Calculated properties

W2AlInO8 (space group Cm)
functional: TM
energy of formation: -2.19 eV per atom

rhombohedral PbS2Sn (space group R-3m, #166)
functional: DFT (LDA)
energy of formation: -0.56 eV per atom

NaGeP (space group R3m)
functional: RPA@r²SCAN
energy of formation: -0.37 eV per atom

rhombohedral Al6As3GaSb4 (space group R3m, #160)
functional: DFT (LDA)
energy of formation: -0.25 eV per atom

orthorhombic Cu3La2Pd (space group Pmm2, #25)
functional: PET-OMat-S (machine-learned potential)
energy of formation: -0.40 eV per atom

tetragonal Ga4Sb2SeSn (space group I-42m, #121)
functional: DFT-PBEsol
energy of formation: -0.15 eV per atom

tetragonal Si5Sn (space group I-4m2, #119)
functional: SCAN
remark: doubtful: it includes the strain energy of another functional's geometry
energy of formation: 0.11 eV per atom

monoclinic BiSSbSeTe (space group Cm, #8)
functional: r²SCAN+D3(BJ)
energy of formation: -0.29 eV per atom

cubic BeMg3S4 (space group P-43m, #215)
functional: BEEF-vdW
energy of formation: -1.37 eV per atom

trigonal Al4As3B2N3 (space group P3m1, #156)
functional: DFT-HSE06
energy of formation: -0.30 eV per atom

rhombohedral Al3Bi4Ga2P (space group R3m, #160)
functional: PET-OMat-S (machine-learned potential)
energy of formation: 0.01 eV per atom

rhombohedral BiMg2N (space group R-3m, #166)
functional: RPA@r²SCAN
energy of formation: -0.64 eV per atom

hexagonal MoN2V (space group P-6, #174)
functional: rev-vdW-DF2
remark: doubtful: it includes the strain energy of another functional's geometry
energy of formation: -0.97 eV per atom

cubic AsZr3 (space group Pm-3n, #223)
functional: PET-OMat-S (machine-learned potential)
energy of formation: -0.43 eV per atom

orthorhombic PbS2Zn (space group Pmn21, #31)
functional: DFT-PBEsol
energy of formation: -0.60 eV per atom

hexagonal Mg5Y (space group P6/mmm, #191)
functional: DFT-r2SCAN
energy of formation: -0.01 eV per atom

GaAlAs2Sb4 (space group Cm)
functional: SCAN+rVV10
remark: doubtful: it includes the strain energy of another functional's geometry
energy of formation: 0.05 eV per atom

tetragonal GaLiO4Zn2 (space group I-42m, #121)
functional: DFT-PBEsol
energy of formation: -1.79 eV per atom

CaLaAuZn (space group F-43m)
functional: DFT-PBEsol
energy of formation: -0.52 eV per atom

cubic O8Sr6Zr (space group Fm-3m, #225)
functional: DFT-PBEsol
energy of formation: -2.99 eV per atom

rhombohedral Co3MgNiSc (space group R3m, #160)
functional: vdW-DF2
remark: doubtful: it includes the strain energy of another functional's geometry
energy of formation: -0.28 eV per atom

hexagonal AgC2SnZr4 (space group P-6m2, #187)
functional: DFT-PBEsol
energy of formation: -0.70 eV per atom

tetragonal Cu2MoPt3 (space group P4/mmm, #123)
functional: LAK
remark: doubtful: it includes the strain energy of another functional's geometry
energy of formation: -0.25 eV per atom

monoclinic Br3H3Hf3S2Te (space group Cm, #8)
functional: optB88-vdW
energy of formation: -1.32 eV per atom